{"formula": "Ta2Ni3", "sg": "P4/nmm", "case": "Hf_{Ta} center (10-fold site), 1 out of 16", "xc": "r2SCAN+SOC", "remark": "doubtful: it includes the strain energy of another functional's geometry", "ΔE_sub [eV]": -0.4}
{"formula": "delta′-dititanium nitride", "case": "Zr_{Ti} center, 1 out of 20", "xc": "PBEsol", "ΔE_sub [eV]": 0.4}
{"formula": "FrMnCl3", "sg": "P63/mmc", "case": "Al_{Mn} center, 1 out of 6", "xc": "BEEF-vdW", "remark": "doubtful: it includes the strain energy of another functional's geometry", "ΔE_sub [eV]": 0.1}
{"formula": "BaVO2H", "sg": "Pmmm", "case": "N_{O} center, 1 out of 12", "xc": "r2SCAN", "remark": "doubtful: it includes the strain energy of another functional's geometry", "ΔE_sub [eV]": 3.1}
{"formula": "ZrIrIn5", "sg": "P4/mmm", "case": "Hf_{Zr} center, 1 out of 4", "xc": "vdW-DF-cx", "remark": "doubtful: it includes the strain energy of another functional's geometry", "ΔE_sub [eV]": 0.7}
{"formula": "Ba2AuZn3", "sg": "Fmmm", "case": "Cu substituting for Au, 1 in 4", "xc": "PET-OMat-S (machine-learned potential)", "ΔE_sub [eV]": 1.3}
{"formula": "Y2Au", "sg": "Pnma", "case": "Cd_{Au} center, 1 out of 8", "xc": "SevenNet-l3i5 (machine-learned potential)", "ΔE_sub [eV]": 1.3}
{"formula": "HfZr3C2N2", "sg": "Pmm2", "case": "Nb_{Zr} center (site 3 of 3), 1 out of 12", "xc": "PBEsol", "ΔE_sub [eV]": 1.0}
{"formula": "Cd5HgSe6", "sg": "R3", "case": "Bi_{Se} center (site 3 of 4), 1 out of 12", "xc": "r2SCAN+D3(BJ)", "ΔE_sub [eV]": 2.8}
{"formula": "Ir3NiSi2", "sg": "P-4m2", "case": "As_{Si} center, 1 out of 8", "xc": "r2SCAN+SOC", "remark": "doubtful: it includes the strain energy of another functional's geometry", "ΔE_sub [eV]": 1.3}
{"formula": "CsHg", "sg": "P-1", "case": "Au_{Hg} center (7-fold site), 1 out of 16", "xc": "optPBE-vdW", "remark": "doubtful: it includes the strain energy of another functional's geometry", "ΔE_sub [eV]": -0.3}
{"formula": "Hf4ZnC2Sb", "sg": "P-6m2", "case": "Nb substituting for Hf (site 1 of 2), 1 in 16", "xc": "PBEsol", "ΔE_sub [eV]": 0.6}
{"formula": "ScIrAu2", "sg": "P4/mmm", "case": "Hf_{Sc} center, 1 out of 8", "xc": "r2SCAN", "ΔE_sub [eV]": 0.5}
{"formula": "Y2IrRh", "sg": "Fm-3m", "case": "Ni_{Ir} center, 1 out of 8", "xc": "HSE06", "ΔE_sub [eV]": 1.2}
{"formula": "Mg5ZnO6", "sg": "R32", "case": "P substituting for O (site 1 of 3), 1 in 24", "xc": "MACE-MPA-0 (machine-learned potential)", "ΔE_sub [eV]": 7.9}
{"formula": "LiCaGaN2", "sg": "P21/c", "case": "P_{N} center (site 2 of 2), 1 out of 16", "xc": "HSE06", "ΔE_sub [eV]": 1.3}